compound	symmetry	system	lab value	method	work function [eV]
D023 zirconium trialuminide(100) surface	I4/mmm, no. 139	film thickness 8.0 Å	ZrAl3 (phase not stated): work function 3.31 eV (1400 K, approximate)	PBEsol	4.3
cubic ScNiSn(110) surface	F-43m, no. 216	film thickness 8.6 Å	-	mBEEF	3.8
tetragonal TiCuGeSi(101) surface	P4/nmm, no. 129	film thickness 10.0 Å	-	LDA	5.2
hexagonal tricopper silicide(0001) surface	P63/mmc, no. 194	film thickness 4.1 Å	-	PBEsol	4.7
CaMg2Cu4	-	(100) film, about 8 Å thick (on the ordered crystal's own axes), with Ni for the outermost Cu	-	r2SCAN	3.9
YCoSn	Pnma	(100) surface, 3.6 Å film	-	LDA	3.7
CaAg2Ge2	I4/mmm	(100) surface, 8.6 Å film	-	r2SCAN	3.9
rhombohedral BaNi3(11-20) surface	R-3m, no. 166	film thickness 10.2 Å	-	PBEsol	3.2